rev-vdW-DF2 predicts that Ta_2 cluster on β-Si$_{3}$N$_{4}$(10-10) with 4.5 NH$_{2}$ and 4.5 NH groups per nm² (lowest-energy geometry found, no chemical reaction with the support) (remark: the same calculation in r2SCAN+rVV10 missed its lab check; may include a change of the surface itself; rests on an intact structure that is metastable against reacting with the surface) has an energy per atom to break the cluster up completely into isolated adatoms on the surface of 1.83 eV, a reaction energy for cluster(N) → cluster(N−1) + isolated adatom, all adsorbed of 3.66 eV, an energy per atom relative to the bulk metal of 4.61 eV and an average binding energy per atom of the supported cluster, free-atom reference (positive = bound) of 3.65 eV.
HSE06 predicts that Si on C's site next to interstitial O in 4H-SiC (P63mc) (4H polytype, charge +1, spin 1/2, on the quasi-cubic site of C, about C1 symmetry, nucleus: C with 4 Si at 1.87 to 1.89 Å, 5.91 Å from the atom with the most spin) (remark: this charge is never the stable one) has an isotropic ¹³C hyperfine coupling constant of 16.3 MHz, an axial component b of the carbon-13 hyperfine tensor (A∥ = a + 2b) of 2.50 MHz, an atomic spin population (Voronoi partitioning) of 0.025 electrons, an integrated s spin density inside the atomic PAW sphere of 0.003 electrons and a PAW-sphere p spin population of the atom of 0.012 electrons.
PBEsol ΔSCF on r2SCAN+rVV10 geometries gives a surface Al atom (bonded to 5 Al, and to C and Zn of the adsorbate; 0.6 Å above the adsorbate-free surface's top heavy atom) beside the adsorbed product of the step ZnEt* → Zn* + Et* (earlier: ZnEt2 dissociates at its bond to Et) on clean (111) surface of aluminum (coverage 0.91 × 10¹⁴ cm⁻²) (remark: its lab check passed, but had no case like this; the product may have lower forms) a binding energy of the Al 2p3/2 photoemission line (zero at the Fermi level, calibrated using one measured line) of 72.56 eV and an E$_{B}$(Al 2p3/2) − E$_{B}$(substrate Al 2p3/2) of -0.09 eV.
r2SCAN predicts that dissolved Cd in Ni2Si (Pnma) (rich limits set by the pure elements or spontaneous vacancies, ignoring other compounds) (remark: this method missed its lab check) has an equilibrium activation energy for diffusion by the Ni vacancy mechanism, relative to its most stable site (Ni-rich limit) of 4.27 eV and a Q (V_Ni mechanism, equilibrium, Si-rich, from the most stable site) of 1.43 eV.
LAK on r2SCAN geometries gives an O atom (neighbours Zn at 1.86 Å (which has 4 O), Ga at 1.88 Å (4 O), Ga at 2.00 Å (5 O); 3.58 Å from the defect) at an O vacancy with one H 2.3 Å away (charge -1; as H on metal; the missing O was bonded to 2 In and 1 Ga; the metals nearest to the vacant site are Ga at 1.4 Å, In at 1.8 Å, In at 2.2 Å, Ga at 3.3 Å and Zn at 3.5 Å) in a-InGaZnO$_{4}$ (cooling rate 3 K/ps) (remark: such values missed their lab check; a learned potential made the glass; metals trap two of the electrons, and in HSE06 such forms are almost never as stable as charge +1) a ¹⁷O C_Q of 2.99 MHz and an asymmetry parameter η of the electric field gradient tensor of 0.28.
B3LYP-D4/C-PCM with no outer waters predicts that aqueous [GaBr2(H2O)4]⁺ (octahedral, singlet) has a maximum harmonic vibrational wavenumber of 3786 1/cm.
HISS gives near-interface N vacancy in Si$_{3}$N$_{4}$/Si(111) (z = 4.5 Å into a-Si$_{3}$N$_{4}$ (z = 0 at interface 1), bonding neighbors: 3 Si) (remark: one site in one model; one charge is only metastable; the same calculation in HSE06 missed its lab check) an E(0/-1) − E$_{V}$, with E$_{V}$ of Si of -0.37 eV.
ωB97M-V//r2SCAN+rVV10 gives the reaction O-Mn(EtCp)* + H2 → O-MnH* + EtCpH (co-reactant's ligand exchange; following O-H* + Mn(EtCp)2 → O-Mn(EtCp)* + EtCpH; the grafted Mn is bonded to one O and one OH of the surface) on α-cristobalite SiO2(101) with 4.9 single silanols per nm² (1.63 nm² cell) (remark: r2SCAN+rVV10 missed its lab check on barriers) an activation barrier relative to the adsorbed state of 1.26 eV, a ΔE‡ measured from the infinitely separated reactants of 1.17 eV, a ΔE‡_rev (adsorbed products) of 0.82 eV and a max(E$_{j}$ − E$_{i}$) over all states i and later states j of the reaction path, including the desorbed state of 1.35 eV.